With PBE0-D3(BJ)//ωB97X-D3(BJ), we obtain for gaseous Ir(NH2)⁻ (doublet, anion of: amidoiridium) an electronic energy of the quartet relative to the doublet of 0.22 eV.
Calculations on gaseous Mo(CO)(CNMe)⁻ (doublet, anion of: carbonyl(methyl isocyanide)molybdenum) with B2GP-PLYP-D3(BJ)//ωB97X-D3(BJ) (remark: spin-contaminated) yield an electronic energy of the quartet relative to the doublet of 0.55 eV.
With PBE0-D3(BJ)//ωB97X-D3(BJ), we obtain for gaseous NiF(acac)⁺ (doublet, cation of: (acetylacetonato)fluoronickel) (remark: a ground state's spin is unsure) an electronic energy of the quartet relative to the doublet of 0.00 eV.
Calculations on gaseous PdF4⁺ (doublet, in loosely held pieces, cation of: palladium tetrafluoride) with ωB97M-V//ωB97X-D3(BJ) (remark: a ground state's spin is unsure) yield an electronic energy of the quartet relative to the doublet of 0.26 eV.
With ωB97M-V//ωB97X-D3(BJ), we obtain for gaseous FeCpEt(CO)⁻ (doublet, rearranged, anion of: carbonyl(cyclopentadienyl)(ethyl)iron) an electronic energy of the quartet relative to the doublet of 0.40 eV.
With r²SCAN-D4//ωB97X-D3(BJ), we obtain for gaseous Ru(dmae) (name: (2-dimethylaminoethoxo)ruthenium) (remark: a ground state's spin is unsure) an electronic energy of the quartet relative to the doublet of 0.15 eV.
Calculations on gaseous RuBr2(CO)2⁺ (doublet, cation of: dibromodicarbonylruthenium) with r²SCAN-D4//ωB97X-D3(BJ) (remark: a ground state's spin is unsure) yield an electronic energy of the quartet relative to the doublet of 0.32 eV.
Calculations on gaseous RhH2Cl⁺ (doublet, rearranged, cation of: chlorodihydridorhodium) with ωB97M-V//ωB97X-D3(BJ) (remark: a ground state's spin is unsure) yield an electronic energy of the quartet relative to the doublet of 0.11 eV.
With ωB97M-V//ωB97X-D3(BJ), we obtain for gaseous Ru(C6H6)⁺ (doublet, cation of: (benzene)ruthenium) an electronic energy of the quartet relative to the doublet of 0.37 eV.
With ωB97M-V//ωB97X-D3(BJ), we obtain for gaseous TaCl2(OEt)⁻ (doublet, anion of: dichloro(ethoxo)tantalum) an electronic energy of the quartet relative to the doublet of 0.29 eV.
Calculations on gaseous IrOI⁻ (doublet, anion of: iodooxoiridium) with PBE0-D3(BJ)//ωB97X-D3(BJ) (remark: a ground state's spin is unsure) yield an electronic energy of the quartet relative to the doublet of 0.01 eV.
With r²SCAN-D4//ωB97X-D3(BJ), we obtain for gaseous RuCl3(OH)⁺ (doublet, cation of: trichloro(hydroxo)ruthenium) an electronic energy of the quartet relative to the doublet of 0.19 eV.
With r²SCAN-D4//ωB97X-D3(BJ), we obtain for gaseous TaCl(NH2) (name: amidochlorotantalum) (remark: a ground state's spin is unsure) an electronic energy of the quartet relative to the doublet of -0.06 eV.
Calculations on gaseous IrBr3⁻ (doublet, anion of: iridium tribromide) with PBE0-D3(BJ)//ωB97X-D3(BJ) (remark: a ground state's spin is unsure) yield an electronic energy of the quartet relative to the doublet of 0.03 eV.
With B2GP-PLYP-D3(BJ)//ωB97X-D3(BJ), we obtain for gaseous Ru(O2CH)2⁻ (doublet, anion of: bis(formato)ruthenium) (remark: a ground state's spin is unsure) an electronic energy of the quartet relative to the doublet of -0.02 eV.
With r²SCAN-D4//ωB97X-D3(BJ), we obtain for gaseous RuOBr2⁺ (doublet, cation of: dibromooxoruthenium) an electronic energy of the quartet relative to the doublet of 0.16 eV.
With PBE0-D3(BJ)//ωB97X-D3(BJ), we obtain for gaseous TiHF⁻ (doublet, anion of: fluorohydridotitanium) (remark: a ground state's spin is unsure) an electronic energy of the quartet relative to the doublet of 0.00 eV.
With ωB97M-V//ωB97X-D3(BJ), we obtain for gaseous MoCpH(CO)⁻ (doublet, anion of: carbonyl(cyclopentadienyl)hydridomolybdenum) (remark: a ground state's spin is unsure) an electronic energy of the quartet relative to the doublet of 0.12 eV.
With B2GP-PLYP-D3(BJ)//ωB97X-D3(BJ), we obtain for gaseous OsOCl (name: chlorooxoosmium) an electronic energy of the quartet relative to the doublet of 0.46 eV.
With r²SCAN-D4//ωB97X-D3(BJ), we obtain for gaseous ZrMeF⁻ (doublet, anion of: fluoro(methyl)zirconium) an electronic energy of the quartet relative to the doublet of 0.22 eV.
Calculations on gaseous IrCl2(OH)⁺ (doublet, cation of: dichloro(hydroxo)iridium) with B2GP-PLYP-D3(BJ)//ωB97X-D3(BJ) yield an electronic energy of the quartet relative to the doublet of 0.46 eV.
With B2GP-PLYP-D3(BJ)//ωB97X-D3(BJ), we obtain for gaseous Mo(NMe2)4⁻ (doublet, anion of: tetrakis(dimethylamido)molybdenum) (remark: the ion is at best metastable) an electronic energy of the quartet relative to the doublet of 0.23 eV.
Calculations on gaseous MoMe(CO)2 (name: dicarbonyl(methyl)molybdenum) with r²SCAN-D4//ωB97X-D3(BJ) yield an electronic energy of the quartet relative to the doublet of 0.52 eV.
With B2GP-PLYP-D3(BJ)//ωB97X-D3(BJ), we obtain for gaseous Zr(NEtMe) (name: (ethylmethylamido)zirconium) (remark: a ground state's spin is unsure) an electronic energy of the quartet relative to the doublet of 0.30 eV.
Calculations on gaseous RhF5⁻ (doublet, anion of: rhodium pentafluoride) with B2GP-PLYP-D3(BJ)//ωB97X-D3(BJ) yield an electronic energy of the quartet relative to the doublet of 0.49 eV.
With PBE0-D3(BJ)//ωB97X-D3(BJ), we obtain for gaseous PtOCl2⁻ (doublet, anion of: dichlorooxoplatinum) an electronic energy of the quartet relative to the doublet of 0.15 eV.
With ωB97M-V//ωB97X-D3(BJ), we obtain for gaseous WSCl2⁻ (doublet, anion of: dichlorosulfidotungsten) (remark: a ground state's spin is unsure) an electronic energy of the quartet relative to the doublet of 0.01 eV.
With r²SCAN-D4//ωB97X-D3(BJ), we obtain for gaseous BiBr⁻ (doublet, anion of: bismuth monobromide) an electronic energy of the quartet relative to the doublet of 0.04 eV.
With r²SCAN-D4//ωB97X-D3(BJ), we obtain for gaseous TaCl(OMe) (name: chloro(methoxo)tantalum) (remark: a ground state's spin is unsure) an electronic energy of the quartet relative to the doublet of -0.06 eV.
Calculations on gaseous Ru(OMe)3 (name: trimethoxoruthenium) with r²SCAN-D4//ωB97X-D3(BJ) yield an electronic energy of the quartet relative to the doublet of 0.38 eV.
With PBE0-D3(BJ)//ωB97X-D3(BJ), we obtain for gaseous Hf(NH3)⁺ (doublet, cation of: amminehafnium) an electronic energy of the quartet relative to the doublet of 0.27 eV.
With ωB97M-V//ωB97X-D3(BJ), we obtain for gaseous RhCp(NMe3)⁻ (doublet, anion of: (cyclopentadienyl)(trimethylamine)rhodium) (remark: a ground state's spin is unsure; the ion is at best metastable) an electronic energy of the quartet relative to the doublet of 0.32 eV.